V_O in a-InGaZnO$_4$ (cooling rate 270 K/ps), number of atoms: 168, sample index: 8 / r2SCAN (remark: a learned potential made the glass; not checked against measurements; corrected for the glass's own relaxation) / long-range migration barrier from the deepest site (charge +2) 1.30 eV
reaction Ni(tmeda)(C2H5)Cl* → Ni(tmeda)Cl* + C2H5* on Al/Ni-terminated NiAl(110), tmeda: tetramethylethylenediamine / harmonic transition-state theory on optB88-vdW//rev-vdW-DF2 (remark: the same calculation in rev-vdW-DF2 missed its lab check on barriers) / log10 of the forward rate constant in s⁻¹ (200 °C) 2.7 / log10 of the forward rate constant in s⁻¹ (300 °C) 4.5 / log10 of the forward rate constant in s⁻¹ (400 °C) 5.8 / log10 of the backward rate constant in s⁻¹ (300 °C, per site at unit coverages) -3.2
AlN(10$\bar{1}$0) with all outermost Al and N atoms singly capped by F and H respectively, etch step *AlF + HF(g) → *AlF-F + H (on 1 N) (HF splitting its H-F bond), periodic slab with a lateral area of 0.93 nm² / r2SCAN+rVV10 / highest occupied level of the slab (before the step, relative to vacuum) -8.55 eV / lowest unoccupied level of the slab (before the step, relative to vacuum) -3.28 eV / change in the cell's outward dipole (with the products adsorbed, from the surface before the step) 0.03 e Å
single Mo adatom on α-cristobalite SiO2(101) with 4.9 F per nm², no reaction with the surface / HSE06+D3(BJ)//r2SCAN+rVV10 (remark: the same calculation in r2SCAN+rVV10 missed its lab check; rests on an intact structure that is metastable against reacting with the surface) / binding energy against the free atom (positive if bound) 0.33 eV
the aqueous cleavage of the Ge-Ge bond of Ge(GeH3)(OH)2-GeH3 (a cluster model of germanium) by HCl, 3 further explicit waters, etchant at 1 mol/L, its parts already together, direct path with no adduct / ωB97M-V/C-PCM//B3LYP-D4 (remark: this method missed its lab check; ωB97M-V's barriers for Ge and SiGe are far above those from measured etch rates) / Gibbs energy barrier at 25 °C (largest rise from the reactants or any minimum reached first, even off the path) 136.9 kJ/mol / log10 of the Eyring rate per bond in s⁻¹ (25 °C, 1 mol/L of preassociated etchant) -11.2
dissociation of adsorbed CH$_3$ into adsorbed CH$_2$ and H on Mo(110) with 5.3 preadsorbed CH$_3$ per nm², simulation cell of 1.12 nm² in the surface plane / harmonic transition-state theory on rev-vdW-DF2 (remark: this method missed its lab check on clean surfaces' barriers; the layer rearranges into a higher form than its reference, and a lower one may exist) / log10 of the backward rate constant in s⁻¹ (300 °C, per site at unit coverages) 4.0
the gas-phase dissociation ZrCl3(Me-amd)⁻ → ZrCl2(Me-amd) + Cl⁻, Me-amd: N,N'-dimethylacetamidinato / ωB97M-V//ωB97X-D3(BJ) (remark: not checked against measurements) / dissociation energy at 0 K 2.03 eV
gold in Fm$\bar{3}$m, silicon on the gold sublattice at the γ$_{us}$ configuration for (111) slip by 1/6[11$\bar{2}$] / PBEsol on r2SCAN geometries (remark: not checked against measurements) / segregation energy (on the site nearest the fault plane, negative if bound) -0.089 eV
H-transfer step from adsorbed N(CH$_3$)$_3$ to the Pt(111) surface, N(CH$_3$)$_3$* → CH$_3$N(CH$_2$)CH$_3$* + H* / harmonic transition-state theory on r2SCAN+rVV10//rev-vdW-DF2 (remark: the same calculation in rev-vdW-DF2 missed its lab check on barriers) / log10 of the forward rate constant in s⁻¹ (200 °C) 7.1 / log10 of the forward rate constant in s⁻¹ (300 °C) 8.5 / log10 of the forward rate constant in s⁻¹ (400 °C) 9.5 / log10 of the backward rate constant in s⁻¹ (300 °C, per site at unit coverages) 5.1 / log10 of the reaction probability per collision from the gas (300 °C) 0.0
gas-phase dissociative electron attachment e⁻ + AlCl3(PMe3) → AlCl2(PMe3)⁻ + Cl / ωB97M-V//ωB97X-D3(BJ) (remark: not checked against measurements) / thermochemical threshold energy at 0 K 3.92 eV
gas-phase ligand-exchange reaction TaF$_5$ + Zn(C$_2$H$_5$)$_2$ → Ta(C$_2$H$_5$)F$_4$ + Zn(C$_2$H$_5$)F / ωB97M-V//ωB97X-D3(BJ) (remark: not checked against measurements) / reaction enthalpy at 298 K 43.0 kJ/mol / Gibbs energy of reaction at 100 °C and 1 bar 40.0 kJ/mol / Gibbs energy of reaction at 200 °C and 1 bar 38.9 kJ/mol / Gibbs energy of reaction at 300 °C and 1 bar 37.8 kJ/mol / Gibbs energy of reaction at 400 °C and 1 bar 36.6 kJ/mol
polar orthorhombic (Pca21) Hf0.5Zr0.5O2 with S on 6.25% of the anion sites, 0 GPa, Hf$_{16}$Zr$_{16}$O$_{60}$S$_4$ quasirandom supercell, single configuration, single domain, 1-axis on the long axis, 3-axis on the polarization vector as defined from cubic fluorite / LDA (remark: not checked against measurements) / elastic constant C44 48 GPa / elastic constant C55 89 GPa / elastic constant C66 131 GPa